## Ba4RuH10 (Cmmm)
DFT-r2SCAN results
volume per atom: 16.6 A^3/atom

## Mg4P6N12Te (P63mc)
DFT-r2SCAN results
volume per atom: 14.2 A^3/atom

## Ag2Sn2Si3As6 (#121)
DFT-r2SCAN results
volume per atom: 23.2 A^3/atom

## Na3C6S (#59)
DFT-r2SCAN results
volume per atom: 12.5 A^3/atom

## rock-salt BaO (#225)
DFT-r2SCAN results
volume per atom: 21.3 A^3/atom

## YPd2Au (#123)
r²SCAN+rVV10 results
volume per atom: 17.6 A^3/atom

## Ag2ZnGeTe4 (#7)
r²SCAN+rVV10 results
volume per atom: 30.0 A^3/atom

## ScCuAl4 (#139)
DFT-r2SCAN results
volume per atom: 15.7 A^3/atom

## antiperovskite MgNi3C
DFT-r2SCAN results
volume per atom: 10.8 A^3/atom

## Ca2InS3 (#164)
r²SCAN+rVV10 results
volume per atom: 22.9 A^3/atom

## K4Mg2ZrTiSi4 (P-42m)
DFT-r2SCAN results
volume per atom: 27.6 A^3/atom

## CaSn4Te5 (#123)
r²SCAN+rVV10 results
volume per atom: 31.9 A^3/atom

## LiAlSiS4 (#7)
DFT-r2SCAN results
volume per atom: 21.2 A^3/atom

## CdAl4P4S (R3m)
DFT-r2SCAN results
volume per atom: 21.3 A^3/atom

## Ca7Si16O39 (#146)
DFT-r2SCAN results
volume per atom: 15.6 A^3/atom

## Hf2ZrO6 (#74)
DFT-r2SCAN results
volume per atom: 14.1 A^3/atom